DFT results

LC-ωPBE-D3(BJ)/SMD//B3LYP-D4 run on wet-etch step in which aqueous HF cleaves the Si-H bond on silicon (modeled as the cluster Si(SiH3)2(OH)-H), 1 M etchant, 3 more waters treated explicitly, associative channel (remark: this method missed its lab check; in ωB97M-V/SMD it lies below a neighboring minimum, so is no barrier from that side) finished: Gibbs activation energy ΔG‡ of TS1 measured from the separate reactants (2 H transfers with formation of the Si-F bond, 25 °C) = 57.5 kJ mol⁻¹
LC-ωPBE-D3(BJ)/SMD//B3LYP-D4 run on the aqueous cleavage of the B-N bond of B(OH)2-NHB(NH2)2 (a cluster model of boron nitride) by water, 3 further explicit waters, in pure water, associative path (remark: this method missed its lab check; in ωB97M-V/SMD it lies below a neighboring minimum, so is no barrier from that side) finished: ΔG of TS1 for B-O bond formation at 25 °C with respect to the separate reactants = 60.1 kJ mol⁻¹
r2SCAN-D4/SMD//B3LYP-D4 run on aqueous GeHF2-SiH3 + OH⁻ reaction (Ge–Si cleavage, SiGe cluster model), 1 M etchant, 3 more waters treated explicitly, associative channel (remark: this method missed its lab check; no saddle was found, so a constrained structure stands in for it; in ωB97M-V/SMD it lies below a neighboring minimum, so is no barrier from that side) finished: ΔG of TS1 for Ge-O bond formation at 25 °C with respect to the separate reactants = 28.8 kJ mol⁻¹
PBE0-D3(BJ)/SMD//B3LYP-D4 run on aqueous GeH2(SiH3)-OH + F⁻ reaction (Ge–O cleavage, SiGe cluster model), 1 M etchant, 3 more waters treated explicitly, associative channel (remark: this method missed its lab check; no saddle was found, so a constrained structure stands in for it) finished: ΔG of TS1 for Ge-F bond formation at 25 °C with respect to the separate reactants = 45.8 kJ mol⁻¹, ΔG(separated reactants → Ge-O cleavage TS3) at 25 °C = 82.3 kJ mol⁻¹
LC-ωPBE-D3(BJ)/SMD//B3LYP-D4 run on aqueous GeCl3-OGeH3 + F⁻ reaction (Ge–O cleavage, GeO2 cluster model), 1 M etchant, 3 more waters treated explicitly, associative channel (remark: this method missed its lab check; in ωB97M-V/SMD it lies below a neighboring minimum, so is no barrier from that side) finished: ΔG of TS1 for Ge-F bond formation at 25 °C with respect to the separate reactants = 44.2 kJ mol⁻¹
r2SCAN-D4/SMD//B3LYP-D4 run on the aqueous oxidation of the Si-H bond of Si(NH2)3-H (a cluster model of hydrogen-rich nitride or polysilazane) by H2O2, 3 further explicit waters, etchant at 1 mol/L, multistep oxidation (remark: this method missed its lab check; the vibrations don't confirm a saddle) finished: ΔG of TS1 for Si-O bond formation at 25 °C with respect to the separate reactants = 44.3 kJ mol⁻¹
LC-ωPBE-D3(BJ)/SMD//B3LYP-D4 run on aqueous cleavage of the Sb-O bond of Sb(OH)2-OSb(OH)2 (a cluster model of the native oxide of a III-V compound of Sb) by HCl, 3 more waters included explicitly, 1 mol dm⁻³ etchant with its components already associated, proceeds associatively (remark: this method missed its lab check; in ωB97M-V/SMD it lies below a neighboring minimum, so is no barrier from that side) finished: G_rel of the Sb–Cl bond-forming, H-transfer transition state TS1 (25 °C, zero at separated reactants) = 6.5 kJ mol⁻¹
LC-ωPBE-D3(BJ)/SMD//B3LYP-D4 run on aqueous oxidation of the Si-Si bond of Si(OH)-Si across the dimer of a nine-atom cage cut from Si(100) and capped with H (a cluster model of silicon) by peracetic acid, extra explicit H2O: 3, etchant: 1 mol/L, reaction type: multistep oxidation (remark: this method missed its lab check; in ωB97M-V/SMD it lies below a neighboring minimum, so is no barrier from that side) finished: G_rel of the Si–O bond-forming, H-transfer transition state TS1 (25 °C, zero at separated reactants) = 76.0 kJ mol⁻¹
PBE0-D3(BJ)/SMD//B3LYP-D4 run on SiH(GeH3)F-H + OH⁻ (aqueous Si-H cleavage, SiGe cluster model), 1 M etchant, 3 more waters treated explicitly, associative channel (remark: this method missed its lab check; no saddle was found, so a constrained structure stands in for it; in ωB97M-V/SMD it lies below a neighboring minimum, so is no barrier from that side) finished: G_rel of the Si–O bond-forming, H-transfer transition state TS1 (25 °C, zero at separated reactants) = 31.6 kJ mol⁻¹
r2SCAN-D4/SMD//B3LYP-D4 run on hydrolytic cleavage of the germanium–silicon bond of the SiGe model compound Ge(SiH3)(OH)2-SiH3 facilitated by aqueous NH3, 1 M etchant, 3 more waters treated explicitly, associative channel (remark: this method missed its lab check; in ωB97M-V/SMD it lies below a neighboring minimum, so is no barrier from that side) finished: G_rel of the Ge–O bond-forming, H-transfer transition state TS1 (25 °C, zero at separated reactants) = 36.2 kJ mol⁻¹
r2SCAN-D4/SMD//B3LYP-D4 run on Si–N bond scission by aqueous HF/H3PO4 in the SiN_x model cluster Si(NH2)3-NHSiH3, 3 more waters included explicitly, 1 mol dm⁻³ etchant with its components already associated, proceeds associatively (remark: this method missed its lab check; the vibrations don't confirm a saddle) finished: ΔG of TS1 for Si-F bond formation at 25 °C with respect to the separate reactants = -1.4 kJ mol⁻¹
PBE0-D3(BJ)/SMD//B3LYP-D4 run on the aqueous cleavage of the Ge-Ge bond of GeH3-GeH3 (a cluster model of germanium) by water, 3 further explicit waters, in pure water, direct path with no adduct (remark: this method missed its lab check; no saddle was found, so a constrained structure stands in for it) finished: ΔG‡ of the first step (concerted Ge–O formation and Ge–Ge cleavage) measured from the separated reactants at 25 °C = 169.1 kJ mol⁻¹